First-principles data

clean Mo(110) + 3.6 H/nm², recoil ejection of MoH from the surface, recoil of 8.011 eV along the outward normal given to the entire MoH group with the ligands it shares with neighbours, 10 Mo–Mo and 2 H–Mo bonds to the surface, Mo 1.07 Å beneath the top atom, cell area 0.84 nm², 0 K, one trajectory, leaving fragment counted as the kicked atoms and ligands that stayed on, excluding any that detached by r2SCAN molecular dynamics -> magnetic moment within the departing fragment's atomic spheres (at 143.49 fs) 4.46 μB, magnetic moment within the departing fragment's atomic spheres (at 189.5 fs) 4.53 μB, magnetic moment within the departing fragment's atomic spheres (at 242.23 fs) 4.55 μB
reaction Rh(CH2CHCHCH2)(Cp)* → Rh(CH2CHCCH2)(Cp)* + H* on Rh(211) precovered with 7.9 NH per nm², surface cell area 1.78 nm² by r2SCAN+rVV10//rev-vdW-DF2 (remark: the same calculation in rev-vdW-DF2 missed its lab check on clean surfaces' barriers; the slab's lower magnetic state isn't used) -> activation barrier from the adsorbed reactant 0.37 eV, energy of the transition state relative to the gas-phase reactant -0.82 eV
amorphous indium-gallium oxide (1:2 In:Ga), O atom (bonded to 2 In and 2 Ga; 3.08 Å from the defect) at interstitial H (charge -1; as a hydroxyl; nearest metals Ga at 2.5 Å, Ga at 2.6 Å, In at 2.8 Å, In at 3.0 Å and In at 3.1 Å) by HSE06 on r2SCAN geometries (remark: such values missed their lab check; a learned potential made the glass; metals trap two of the electrons, and in HSE06 such forms are almost never as stable as charge +1; includes a lasting rearrangement of the glass) -> quadrupole coupling C_Q of ¹⁷O 1.85 MHz
Ir(cyclo[C(CH2)CHCHCHCH])(chd)* → Ir(chd)* + cyclo[C(CH2)CHCHCHCH]* on Ir(100), chd: 1,3-cyclohexadiene by r2SCAN+rVV10//rev-vdW-DF2 (remark: the same calculation in rev-vdW-DF2 missed its lab check; an adsorbate's ring lies on the surface, and has nearly left its metal; the barrier may be far too high, as the path may not begin at the reactant's lowest pose) -> activation barrier from the adsorbed reactant 1.19 eV
amorphous gallium-zinc oxide (5:1 Ga:Zn), O atom (bonded to 1 Ga and 3 Zn at 1.79 to 2.38 Å), melt-quench model no. 6, without defects by LAK on r2SCAN geometries (remark: such values missed their lab check; a learned potential made the glass) -> quadrupole coupling C_Q of ¹⁷O -3.52 MHz
Mn substituting for Ti at the (113) twin boundary in C54 TiSi2, solute coverage 2.79 nm⁻², axes a < b < c by DFT-PBEsol (remark: the functionals differ on the solute's moment) -> magnetic moment of the Mn solute 0.00 μB
In-Ga-Zn oxide (amorphous, 2:1:2 metal atomic ratio), Zn atom (neighbours O at 1.90, 1.94 and 2.06 Å; H at 1.60 Å; nearest metal Ga at 2.93 Å; 1.6 Å from the defect) at interstitial H (charge -1; as H on metal; nearest metals Zn at 1.6 Å, Ga at 1.8 Å, In at 2.8 Å, In at 3.1 Å and In at 3.3 Å) by r2SCAN ΔSCF (remark: not checked against measurements; a learned potential made the glass; usually not the lowest form at this charge; without the cell's charged background, about 0.2 eV higher per unit of positive charge) -> core-level Zn 2p binding-energy shift (relative to its element's mean in the defect-free film) -0.13 eV
β-gallium oxide in #12, Pd incorporated on the Ga sublattice, octahedral Ga site, +1 charge state, free-carrier scattering neglected, defect concentration 1×10²⁰ cm⁻³, directionally averaged by r2SCAN + T-matrix and Boltzmann transport (remark: this method missed its lab check on dopants that give free carriers; the defect's scattering is probably a little low) -> lattice thermal conductivity at 300 K (free paths limited by boundaries to 20 nm) 5.86 W/(m K), lattice thermal conductivity at 300 K (free paths limited by boundaries to 100 nm) 9.60 W/(m K), lattice thermal conductivity at 300 K (free paths limited by boundaries to 1000 nm) 14.6 W/(m K)
zinc blende ZnS doped with 33.3% Mg on the cation sites, fully relaxed Zn32Mg16S48 supercell, one special quasi-random structure by r2SCAN+rVV10 -> effective coordination number of Zn 4.0, mean bond length of Zn 2.336 Å, effective coordination number of Mg 4.0, mean bond length of Mg 2.425 Å, effective coordination number of S 4.0, mean bond length of S 2.362 Å
gas-phase ion-pair formation e⁻ + VH(vinyl)3 → V(vinyl)3⁺ (rearranged) + H⁻ + e⁻ by ωB97M-V//ωB97X-D3(BJ) (remark: not checked against measurements) -> thermochemical threshold energy at 0 K 7.71 eV
β-phase Si3N4 (0001) surface with areal densities of 6.0 NH2/nm² and 6.0 NH/nm², band of the bend of NH bonded to two Si (the 3rd highest in wavenumber of 3 such; one mode per cell) at the reacting site after the step N-HfCl3* + NH3 → N-HfCl2(NH2)* + HCl (earlier: HfCl4 binds at N-H and loses Cl as HCl), cell area 1.5 nm² by rev-vdW-DF2 (remark: not checked against measurements; the product may have lower forms; less sure, as it couples to atoms that were held) -> infrared intensity (per cell, field normal to the surface) 4.8 km/mol
monoclinic InGaZnO4 (IGZO) in #10, Mg–N complex (Mg_Zn–N_O), cations ordered, O site, first shell of 2 Ga + 2 Zn with mean distance 1.99 Å, m_tot = 1 μB at q = +2 and 0 μB at q = +1, metastable (not lowest-energy) state at q = +1 by HISS (remark: one charge is never the lowest (negative U); the pair isn't bound at some charges; such values missed their lab check) -> relaxation energy (charge +2, from the geometry of charge +1) 1.41 eV, Huang Rhys factor (charge +2, from the geometry of charge +1) 33, effective phonon energy (charge +2, along the +2/+1 configuration coordinate) 39 meV, relaxation energy (charge +1, from the geometry of charge +2) 1.45 eV, Huang Rhys factor (charge +1, from the geometry of charge +2) 36, effective phonon energy (charge +1, along the +2/+1 configuration coordinate) 37 meV
diamond cubic Si in Fd-3m, Se on Si's site next to interstitial Ni, net spin 1 μB at charge +1 and 0 μB at charge 0 by HISS (remark: such values missed their lab check) -> vertical emission energy if radiative (electron capture at charge +1) 0.29 eV, vertical photoionization energy (electron release from charge 0) 0.41 eV, vertical emission energy if radiative (hole capture at charge 0) 1.01 eV, vertical photoionization energy (hole release from charge +1) 1.14 eV
monoclinic HfO2, space group P21/c, with Sn substituted on 6.25% of the cation sublattice, coherent with the (001) plane of the polar phase at 0% biaxial strain, in its own most stable orientation, one SQS supercell (Hf30Sn2O64) by r2SCAN+rVV10 (remark: not checked against measurements) -> shortest edge of the pseudocubic cell 5.015 Å, middle edge of the pseudocubic cell 5.235 Å, longest edge of the pseudocubic cell 5.243 Å
CO on clean TiC(100), intact molecule, surface coverage 0.82 nm^-2 by RPBE (remark: the same calculation in r2SCAN+rVV10 missed its lab check) -> adsorption energy (negative if bound) -1.18 eV
[Bi(C2H7O7P2)(H2O)7]2+ cation in aqueous media, dodecahedral, singlet, ligand bound by 1 phosphoryl O, protonated at alcohol O and phosphoryl O ×3; ligand, in any protonation state: 1-hydroxyethane-1,1-diphosphonate by ωB97M-V/SMD//B3LYP-D4 with 12 explicit outer waters -> total intrinsic atomic orbital charge on the outer waters 0.59 e
B diffusion into the Al-terminated γ-TiAl(110) surface, indices of the four-atom cell, 1.5 B atoms/nm², from its most stable site on the surface to that up to 2.15 Å deep by r2SCAN+rVV10 on rescaled rev-vdW-DF2 geometries (remark: not checked against measurements; the slab may have a lower magnetic state) -> overall barrier (without zero-point energy) 1.22 eV
hexagonal V2AlC (vanadium aluminum carbide) in #194, Sb hopping between interstitial positions by DFT (r2SCAN) (remark: not checked against measurements) -> migration barrier (within the (001) plane) 1.55 eV, upper bound on the migration barrier (in all three dimensions) 7.66 eV, solution energy at the highest saddle (against bulk Sb) 6.04 eV, energy of the true interstitial above the lowest form, where it takes a host atom's site 1.56 eV, migration barrier as a true interstitial, never resting on a host atom's site 5.54 eV
clean anatase-TiO2(101), reaction Si2Cl6 → SiCl3* + SiCl3* (dissociative adsorption; SiCl3 = trichlorosilyl), 1.16 nm² supercell by r2SCAN+rVV10 (remark: charges from the smooth valence density) -> total Bader charge of the atoms that came from the gas (at the transition state) 0.25 e, total Bader charge of the atoms that came from the gas (with the products adsorbed) 0.43 e
wurtzite AlN(0001) thin-film capacitor with its top and bottom Pt(111) electrodes shorted together, 8 cation planes thick, fcc Pt strained to fit the film, single domain, with 1/3 F added for each outermost cation at its top interface, at the top electrode by RPBE on r2SCAN+rVV10 geometries (remark: the same calculation in r2SCAN+rVV10 missed its lab check; an electrode reconstructed; an interface reacted; includes any change in the interface's bonding) -> change in the electron barrier on polarization switching (pointing away from the electrode minus toward it) 0.17 eV
clean Ru(0001) surface, band of the W-F stretch of F bonded to Ru and W (the higher in wavenumber of 2 such; one mode per cell) at the reacting site after the step WF6 → WF5* + F*, cell area 1.0 nm² by rev-vdW-DF2 (remark: not checked against measurements; the product may have lower forms) -> infrared intensity (per cell, field normal to the surface) 0.0 km/mol
near-interface O vacancy in HfO2/GaAs(110), 4.2 Å into amorphous HfO2 from interface 1, the upper GaAs(110) face against HfO2, site bonded to 4 Hf by hybrid DFT (HSE06) (remark: one site in one model; one charge is only metastable; the glass itself may hold the carrier; includes a wider rearrangement of the stack; this method missed its lab check) -> transition level above valence band of GaAs (0/-1) 1.42 eV, transition level below conduction band of GaAs (0/-1) -0.17 eV, transition level above valence band of amorphous HfO2 (0/-1) 4.85 eV, transition level below conduction band of amorphous HfO2 (0/-1) 0.71 eV, transition level above valence band of GaAs (-1/-2) 1.82 eV, transition level below conduction band of GaAs (-1/-2) -0.57 eV
transition state for the gas-phase protolysis reaction Ta(CH3)3(NH2)Cl + NH3 → Ta(CH3)3(NH2)2 + HCl, reaction path with spin multiplicity 1 by ωB97X-D3(BJ) -> H-Cl distance (forming bond) 1.49 Å, H-Cl Mayer bond order (forming bond) 0.65
the aqueous cleavage of the Si-N bond of SiF3-N(CH3)2 (a cluster model of SiCN) by H3PO4, 3 further explicit waters, etchant at 1 mol/L, associative path by ωB97M-V/SMD//B3LYP-D4 (remark: this method missed its lab check; another path, with a much lower barrier, may be taken instead; rough, as its top isn't a saddle; ωB97M-V's Si-N barriers are far below those from measured etch rates) -> Gibbs energy barrier at 25 °C (largest rise from the reactants or any minimum reached first) 67.3 kJ/mol, log10 of the Eyring rate per bond in s⁻¹ (25 °C, 1 mol/L of etchant) 1.0